Ba2FeReO6 [#187] / r2SCAN meta-GGA / density ρ: 7.41 g/cm3 / cohesive energy of the solid: 5.67 eV atom⁻¹ / Fermi-level density of states: 0.389 per eV per atom
Cs2TlSbCl6 [#148] / r2SCAN+rVV10 / E_form: -1.7 eV atom⁻¹
Mg3WN4 [#215] / HSE06 hybrid DFT / theoretical band gap: 3.9 eV
Tl2GeF6 (thallium hexafluorogermanate) [#225], gap: HSE06 / the Bethe-Salpeter equation (on r2SCAN's bands) / lowest singlet exciton binding energy from the Bethe–Salpeter equation: 0.962 eV / splitting between the lowest singlet and the lowest bright exciton: 0.000 meV / total oscillator strength f_tot of the first bright exciton: 13.03 per nm³ / polarization-maximized oscillator strength of the lowest bright excitonic transition: 13.0 per nm³ / ΔE_ST: 934.6 meV